First-principles data

According to CCSD(T)//ωB97X-D3(BJ), electron-impact cracking of AlFI2 gas to AlFI⁺ + I + 2e⁻ (remark: not checked against measurements) has a thermochemical threshold energy at 0 K of 11.12 eV. According to LAK + Landauer transport, Ru at the Σ13 (431) symmetric tilt boundary with a [-111] tilt axis in bcc molybdenum (on Mo sites, solute coverage 0.99 atoms/nm²) (remark: the same calculation in r2SCAN missed its lab check on pure metals' clean boundaries; may not be converged) has a specific resistance added to the clean boundary's of -0.001 fΩ m², a specific resistance of 0.862 fΩ m², a mean electron reflection probability of 49.6 % and a Landauer conductance per area of 0.5750 ×10¹⁵ S/m². At the B2GP-PLYP-D3(BJ)//ωB97X-D3(BJ) level, the gas-phase dissociative electron attachment e⁻ + CoCp(NH3) → Co(NH3)⁻ (as loosely held pieces) + Cp (remark: not checked against measurements) shows a thermochemical threshold energy at 0 K of 3.30 eV. According to r²SCAN, an O vacancy near the interface of amorphous Al2O3 on amorphous SiO2 (0.5 Å into the amorphous SiO2 from interface 1, total charge +1, reaction: H in the O vacancy → the vacancy + H on a nearby anion) (remark: one path at one site in one model; more than one step, with one saddle converged; not checked against measurements) has a forward barrier of 1.96 eV. At the DD-PBE0 level, low-density amorphous InGaZnO4 (mass density 5.24 g/cm³) containing an O_i defect (at a site where it rests at charge 0 as a peroxide ion, with O bonded to Ga at 1.99 Å, In at 2.21 Å, and O bonded to Zn at 2.07 Å, In at 2.25 Å, Zn at 2.29 Å) (remark: a learned potential made the glass; not checked against measurements, and a related check on crystals missed; a single hole may be bound too weakly; one site in one model; a lower form of another sort isn't counted) shows a transition level below conduction band (0/-1) of 0.82 eV and a transition level above valence band (0/-1) of 2.91 eV. According to HSE06-D3(BJ)//r²SCAN+rVV10, the etch step (*O)SiF3 + HF(g) + H2O(g) → *OH + H2O(g) + SiF4(g) (HF breaking the last Si-O back bond, with H2O as the proton's relay; once the site has reacted with 2 HF) on OH-covered amorphous SiO2 (4.1 nm⁻²) (starting geometry around one Si atom: Si-F bonds of 1.57, 1.57 and 1.57 Å, Si-O bond of 1.59 Å, in a cell of 1.45 nm²) (remark: r2SCAN+rVV10 missed its lab check on barriers; one patch of a glass that a learned potential made; one site of one small amorphous model; the surface is metastable, as it has a lower form) has an activation barrier (from the adsorbed state) of 0.61 eV, a transition-state energy (relative to the separated reactants) of -0.84 eV, a reverse barrier (from an intermediate) of 0.14 eV and an overall barrier (largest rise from any state to a later one, desorption included) of 1.43 eV. According to PBEsol ΔSCF on r²SCAN geometries, an As substitutional on Sn (AsSn) in rutile tin(IV) oxide (space group P42/mnm) (charge +1, atom: Sn with 6 O at 2.03 to 2.13 Å, 3.2 Å from the defect) (remark: such values missed their lab check, which had only other elements) has a core-level Sn 3d binding-energy shift (relative to the perfect crystal) of 0.51 eV. According to r²SCAN on HSE06 geometries, P on C's site next to interstitial H in 4H-SiC (space group P63mc) (4H polytype, charge +1, spin 1/2, on the hexagonal site of C, about Cs symmetry, nucleus: Si with 3 C at 1.85 Å and 1 P at 2.15 Å, 2.48 Å from the atom with the most spin, mean of 2 alike) (remark: this charge is never the stable one; the isotropic part lacks core polarization) has an isotropic ²⁹Si hyperfine coupling a of -26.6 MHz and an axial ²⁹Si hyperfine coupling b (A∥ = a + 2b) of -3.02 MHz. At the PBE0-D3(BJ)/SMD//B3LYP-D4 with no outer waters level, the aqueous conversion of [In(CH2N5)(CH3N5)(OH)(H2O)3]⁺ (octahedral, singlet, ligand bound by 2 ring N, protonated at ring N) to [In(CH3N5)2(OH)2(H2O)2]⁺ (octahedral, singlet, ligand bound by 2 ring N, protonated at ring N ×2) (balanced by liquid water; ligand, in any protonation state: 5-aminotetrazolate) (remark: not checked against measurements) shows a standard Gibbs energy change at 25 °C of -2.5 kJ/mol. According to ωB97X-D3(BJ), gaseous InMeBr (name: bromo(methyl)indium) has a zero-point energy of 0.970 eV, a lowest harmonic wavenumber of 39 cm-1 and a highest harmonic wavenumber of 3198 cm-1. At the ωB97M-V/SMD//B3LYP-D4 level, Si–Si oxidation in SiH2F–SiH3 (Si cluster model) by CH3COOOH(aq) (explicit solvation by 3 extra waters, 1 molar etchant, oxidation in more than one elementary step) (remark: this method missed its lab check) shows a gas-phase electronic part of the Gibbs energy barrier at 25 °C of 95.9 kJ/mol, a continuum solvation part of the Gibbs energy barrier at 25 °C of -72.3 kJ/mol, a zero-point part of the Gibbs energy barrier at 25 °C of 1.4 kJ/mol, a thermal enthalpy part of the Gibbs energy barrier at 25 °C of -1.1 kJ/mol and an entropic (-TΔS) part of the Gibbs energy barrier at 25 °C of 52.3 kJ/mol. According to B2GP-PLYP-D3(BJ)//ωB97X-D3(BJ), the gas-phase dissociation SiCpMe2 → SiCpMe + CH3 (remark: not checked against measurements) has a bond dissociation energy at 0 K of 2.10 eV.